Simulation summary

barium tantalum niobium oxide BaTa3NbO6 (space group #47) by vdW-DF-C09 (remark: doubtful: it includes the strain energy of another functional's geometry) → energy of mixing from BaNb4O6 and BaTa4O6 in the P4/mmm structure -6.053 meV/atom